DFT results

crystal; system; method; remark; result
amorphous InGaZnO4 with 6.9 OH per nm²; "reaction O-H* + O-GaMe2* → (O)2GaMe* + CH4 (later ligand exchange; following O-H* + GaMe3 → O-GaMe2* + CH4; the grafted Ga is bonded to two O of the surface), 1.16 nm² cell"; RPBE//r2SCAN+rVV10; "r2SCAN+rVV10 missed its lab check on barriers; one patch of a glass that a learned potential made; other bonds change too; the ligand first passes to the surface, so it's no direct exchange"; "activation barrier (largest rise from a minimum to a saddle) 1.87 eV; reverse barrier (largest rise from a minimum to a saddle) 1.43 eV"
pristine (111) facet of Pt; ordered monolayer of the thiol C2H6S (R-SH → RS* + ½ H2, R = ethyl), areal density 3.75 nm⁻², 1-molecule supercell; r2SCAN+rVV10 on rev-vdW-DF2 geometries; "this kind of calculation missed its lab check; such changes were mostly too negative"; change in work function on coating -2.09 eV